{"formula": "dissociative electron capture by gaseous BOCl to give BO + Cl⁻", "xc": "r2SCAN-D4//ωB97X-D3(BJ)", "remark": "not checked against measurements", "thermodynamic threshold (T = 0 K) [eV]": 1.50}
{"formula": "electron-induced heterolytic cleavage TaO2H → TaO2⁺ + H⁻ in the gas phase", "xc": "CCSD(T)//ωB97X-D3(BJ)", "remark": "not checked against measurements", "thermodynamic threshold (T = 0 K) [eV]": 10.85}
{"formula": "gas-phase dissociative electron attachment e⁻ + AsH2(NEt2) → AsH(NEt2) + H⁻", "xc": "CCSD(T)//ωB97X-D3(BJ)", "remark": "not checked against measurements", "thermodynamic threshold (T = 0 K) [eV]": 2.10}
{"formula": "gas-phase dissociative electron attachment e⁻ + Sn(CH2Ph)Cl3 → SnCl3 + CH2Ph⁻", "xc": "ωB97M-V//ωB97X-D3(BJ)", "remark": "not checked against measurements", "thermodynamic threshold (T = 0 K) [eV]": 1.55}